Simulation summary

Sc3Zn2Ga (110) (space group P4/mmm, No. 123), 9.3 Å film | DFT-PBEsol | density of states within about 0.2 eV of the Fermi energy 1.109 states/eV per atom
Ti5In, (010) film, about 12 Å thick | DFT (r2SCAN) | density of states within about 0.2 eV of the Fermi energy 1.570 states/eV per atom
MnNi2Al3 (space group P4/mmm), (110) surface, 4.0 Å film | optPBE-vdW | density of states within about 0.2 eV of the Fermi energy 0.651 states/eV per atom | spin polarisation near the Fermi level -17.42 % | max. atomic spin moment m_s 2.995 Bohr magnetons
Mn4ZnGaC2 (11-20) (space group P-6m2, No. 187), 4.3 Å film | DFT (r2SCAN) | density of states within about 0.2 eV of the Fermi energy 0.568 states/eV per atom | spin polarisation near the Fermi level -18.98 % | max. atomic spin moment m_s 3.211 Bohr magnetons
PtCu3 (space group Pm-3m), (311) surface, 5.5 Å film | DFT-PBEsol | density of states within about 0.2 eV of the Fermi energy 0.432 states/eV per atom
TaPd (100) (space group P4/nmm, No. 129), 6.6 Å film | WC | density of states within about 0.2 eV of the Fermi energy 1.279 states/eV per atom
VNi3 (space group P63/mmc), (0001) surface, 8.2 Å film | hybrid DFT (HSE06) | density of states within about 0.2 eV of the Fermi energy 0.422 states/eV per atom
NbPd2 (110) (space group I4/mmm, No. 139), 7.1 Å film | SCAN+rVV10 | density of states within about 0.2 eV of the Fermi energy 0.691 states/eV per atom
TaIr8 (space group I4/mmm), (110) surface, 11.6 Å film | BLYP | density of states within about 0.2 eV of the Fermi energy 1.174 states/eV per atom
Sc4AsTe3 (space group I4/mmm), (100) surface, 14.2 Å film | hybrid DFT (HSE06) | density of states within about 0.2 eV of the Fermi energy 0.480 states/eV per atom
W5Mo3 (space group P4/mmm), (110) surface, 11.1 Å film | vdW-DF3-opt2 (remark: doubtful) | density of states within about 0.2 eV of the Fermi energy 0.804 states/eV per atom
GaSb (100) (space group I-4m2, No. 119), 5.5 Å film | vdW-DF3-opt2 (remark: doubtful) | density of states within about 0.2 eV of the Fermi energy 0.407 states/eV per atom
AlSnS2 (11-20) (space group R-3m, No. 166), 6.9 Å film | hybrid DFT (HSE06) | density of states within about 0.2 eV of the Fermi energy 0.171 states/eV per atom
TaIr2Cu (100) (space group I4/mmm, No. 139), 7.9 Å film | DFT-PBEsol (remark: doubtful) | density of states within about 0.2 eV of the Fermi energy 0.752 states/eV per atom
La2PdGe2 (space group C2/m) | vdW-DF3-opt1 | density of states within about 0.2 eV of the Fermi energy 0.610 states/eV per atom
TaNb4Ge3 (101) (space group I4/mcm, No. 140), 9.1 Å film | hybrid DFT (HSE06) | density of states within about 0.2 eV of the Fermi energy 0.411 states/eV per atom